DFT results

TPSS predicts that Sr3PbSe4 (P4/mmm) (remark: doubtful: it includes the strain energy of another functional's geometry) has an E_form of -1.8 eV per atom.